Calculated properties

aqueous cleavage of the Sn-O bond of Sn(CH3)(OH)2-OSn(OH)2CH3 (a cluster model of a tin-oxo resist) by HO2⁻ (keeping its O-O bond), 3 additional explicit water molecules, 1 M etchant, pathway in which the metal first binds the incoming group
functional: LC-ωPBE-D3(BJ)/SMD//B3LYP-D4
remark: this method missed its lab check; no saddle was found, so a constrained structure stands in for it; includes the metal's uptake of water; the metal may hold too few waters; forms with a further bridge, which can be much lower, were left out
TS3 free energy vs. free reactants (Sn-O bond rupture, 25 °C): -7.8 kJ/mol